Calculated properties

[r²SCAN] CaZn (P63/mmc), Mg substituting for Ca, 25% Mg: density of states N(E) averaged over approximately EF ± 0.4 eV = 0.580 states/eV per atom
[HSE06+D3(BJ)] S4TaZr (P2/m, monoclinic), neutral missing Zr atom, 24-atom supercell: density of states N(E) averaged over approximately EF ± 0.4 eV = 0.016 states/eV per atom
[HSE] Mg3Y3AgCuZn (P-6), neutral Zn interstitial, 27-atom cell (remark: doubtful: a label or description may not fit the structure that was computed): density of states N(E) averaged over approximately EF ± 0.4 eV = 0.579 states/eV per atom
[GGA-PBEsol] Al7Cu2Sc3 (C2/m, monoclinic), neutral missing Sc atom (16-fold site), 36-atom supercell: density of states N(E) averaged over approximately EF ± 0.4 eV = 0.422 states/eV per atom
[WC] Au2Ga2Sb (P63/mmc), neutral Sb-on-Au antisite, 30-atom cell: density of states N(E) averaged over approximately EF ± 0.4 eV = 0.348 states/eV per atom
[GGA-PBEsol] Nb6WRh (I4/mmm), Pt substituting for Rh, 1 in 4: density of states N(E) averaged over approximately EF ± 0.4 eV = 0.789 states/eV per atom
[mBEEF] ordered Sr0.5Ca0.5Ga2 (F-43m, cubic) (remark: doubtful): density of states N(E) averaged over approximately EF ± 0.4 eV = 0.527 states/eV per atom
[GGA-PBEsol] Ge3HfPRh6 (P-6m2, hexagonal), Ga atom occupying a Ge lattice site, 1 out of 9: density of states N(E) averaged over approximately EF ± 0.4 eV = 0.455 states/eV per atom
[GGA-PBEsol] B2Ir5Mg2Mn (P4/mbm, tetragonal), Pd atom occupying an Ir lattice site (4-fold site), 1 out of 20 (remark: not the ground state): density of states N(E) averaged over approximately EF ± 0.4 eV = 0.372 states/eV per atom, spin polarisation of the electronic states near the Fermi level = 37.51 %, total spin moment per cell = 11.94 μ_B, maximum spin magnetic moment on a single atom = 2.926 μ_B
[TM] TaS2 (R-3m), O substituting for S, 12.5% O: density of states N(E) averaged over approximately EF ± 0.4 eV = 0.461 states/eV per atom
[HSE] Ni4RuSi10 (R-3m, rhombohedral), Ge atom occupying a Si lattice site (site 4 of 5), with 3.33% germanium: density of states N(E) averaged over approximately EF ± 0.4 eV = 0.192 states/eV per atom
[HSE] Al2Cu3Y (Cmcm, orthorhombic), neutral Y on the Al site, 24-atom supercell: density of states N(E) averaged over approximately EF ± 0.4 eV = 0.345 states/eV per atom